compound & case & method & remark & n-type Schottky barrier for P away from the electrode relative to P toward it [eV] \\
\hline
wurtzite Al$_{0.67}$Sc$_{0.33}$N(0001) capacitor with short-circuited Pt(111) electrodes & 8 cation planes thick, ordered alloy with zigzag chains of the rarer cation, fcc Pt strained to fit the film, abrupt single-domain model, with Ru in place of the metal of the electrode's first plane at its top interface, at the bottom electrode & LDA on r2SCAN+rVV10 geometries & the same calculation in r2SCAN+rVV10 missed its lab check; an electrode reconstructed; includes any change in the interface's bonding & -0.38 \\
wurtzite Al$_{0.67}$Sc$_{0.33}$N(0001) capacitor with short-circuited W(110) electrodes & single-domain ordered alloy film of 10 cation planes, less abundant cation in zigzag chains, atomically sharp contacts to bcc tungsten strained to the film & LDA on r2SCAN+rVV10 geometries & the same calculation in r2SCAN+rVV10 missed its lab check; includes any change in the interface's bonding & -0.46 \\
(001)-oriented polar orthorhombic HfO$_{2}$ (space group Pca2_1) between short-circuited zirconium-terminated ZrB$_{2}$(0001) electrodes & film: 8 cation layers, single domain, electrodes: AlB$_{2}$-type ZrB$_{2}$ strained to film, interfaces: abrupt, polarization reference: cubic fluorite & RPBE on r2SCAN+rVV10 geometries & the same calculation in r2SCAN+rVV10 missed its lab check; includes any change in the interface's bonding & 0.62 \\
(001)-oriented polar orthorhombic ZrO$_{2}$ (space group Pca2_1) between short-circuited (110)-oriented molybdenum electrodes & 8 cation planes thick, bcc Mo strained to fit the film, abrupt single-domain model, polarization counted from cubic fluorite, with 1/2 F added for each outermost cation at its top interface, at the top electrode & PBEsol with a finer k-mesh on r2SCAN+rVV10 geometries & the same calculation in r2SCAN+rVV10 missed its lab check; includes any change in the interface's bonding & -0.11 \\
(001)-oriented polar orthorhombic Hf$_{0.5}$Zr$_{0.5}$O$_{2}$ (space group Pca2_1) between short-circuited oxygen-terminated IrO$_{2}$(100) electrodes & 8 cation planes thick, ordered alloy, rutile IrO2 strained to fit the film, abrupt single-domain model, polarization counted from cubic fluorite, with 1/2 O removed and 1/2 F added for each outermost cation at its top interface, at the bottom electrode & PBEsol on r2SCAN+rVV10 geometries & the same calculation in r2SCAN+rVV10 missed its lab check; an electrode reconstructed; includes any change in the interface's bonding & 1.92 \\
short-circuited metal-ferroelectric-metal capacitor with (001)-oriented Pca21 Hf$_{0.5}$Zr$_{0.5}$O$_{2}$ and ZrN(110) electrodes & single-domain ordered-alloy slab with 8 cation planes, rock-salt-structured ZrN strained to match it, abrupt contacts, P = 0 for cubic fluorite & TASK on r2SCAN+rVV10 geometries & the same calculation in r2SCAN+rVV10 missed its lab check; the electrode is strained by up to 6.4%; an electrode reconstructed; includes any change in the interface's bonding & 0.28 \\
(001)-oriented polar orthorhombic ZrO$_{2}$ (space group Pca2_1) between short-circuited (0001)-oriented ruthenium electrodes & 8-cation-plane film, Ru (hcp) strained to match, abrupt contacts, single-domain state, P vs. cubic fluorite & LDA on r2SCAN+rVV10 geometries & the same calculation in r2SCAN+rVV10 missed its lab check; the electrode is strained by up to 5.5%; includes any change in the interface's bonding & -0.43 \\
short-circuited capacitor of tetragonal P4mm PbTiO$_{3}$(001) with VN(001) electrodes & 16 cation planes thick, ending in TiO2 below and PbO above, rock-salt VN strained to fit the film, abrupt single-domain model, at the bottom electrode & RPBE on r2SCAN+rVV10 geometries & the same calculation in r2SCAN+rVV10 missed its lab check; the electrode is strained by up to 5.3%; sensitive to spin; carriers spilled into the film in r2SCAN+rVV10, so barriers and fields reflect a pinned band edge, not the interface; electrons in the film probably pin an interface's barrier; sensitive to the k-mesh; includes any change in the interface's bonding & 0.28 \\